DFT-r2SCAN predicts that V3BN [Pnma] has an energy of formation of -0.97 eV per atom.
r2SCAN+U predicts that monoclinic Li2VO3 [C2/m, no. 12] has an energy of formation of -2.47 eV per atom.